First-principles data

Calculations on HfO2: monoclinic HfO2 with 1 Ag, 1 C, 1 O and 1 H added, in charge state +2, structure 152d85 with PBEsol yield a total energy change from the initial state of -6.08 eV.